DFT results

RPBE on r²SCAN geometries gives Li impurity in Ti2N [No. 136] (rich limits set by the pure elements or spontaneous vacancies, ignoring other compounds) (remark: the same calculation in r2SCAN missed its lab check) an equilibrium activation energy Q for diffusion via Ti vacancies in the Ti-rich limit, measured from its lowest-energy site of 5.40 eV and an activation energy for Ti-vacancy-mediated diffusion at equilibrium under N-rich conditions, referenced to the most stable site of 3.63 eV.
r²SCAN+rVV10 gives polar orthorhombic (Pca21) ZrO2 ((111) film at +1% biaxial strain, uniform polarization reversal with the polar and spacer layers swapping roles) a volume per cation site (TS) of 34.21 Å^3 and a calculated VBM–CBM gap (at the transition state) of 4.66 eV.